Formula, Space group, Case, Functional, Calculated band gap [eV], expt.
BeS, P4₂/mnm, -, LDA, 4.53, BeS (F-43m): band gap = 5.5 eV
HfS, I4₁md, -3% (001) biaxial strain, r2SCAN+SOC, 0.00, -
HgSbOSe, C2, -, WC, 0.34, -
chalcopyrite CuInSe₂, I4̄2d, +2.4% (110) biaxial strain, N12, 0.00, "unstrained CuInSe2 (chalcopyrite, I-42d): band gap = 1.02 eV"
MgCd₆Se₅Te₂, R3m, -, HSE06, 0.91, -
InPS₃Se, P1, "uniaxial ε_[001] = +3%, ε_⊥ = 0", PBEsol, 1.96, -
cubic Sr2Si, Fm-3m, -, revTPSS, 0.27, -
MgHg₃S₂Te₂, Pm, -, HSE06, 0.42, -
Al₂B₄N₅As, R3, -, HSE06, 4.37, -
BaMgAg, P4/nmm, -, HSE06, 0.00, -
AgCoSe₂, C2/m, -, LDA+U, 0.00, -
RbBaCO₃F, P6̄m2, -, HISS+SOC, 6.62, -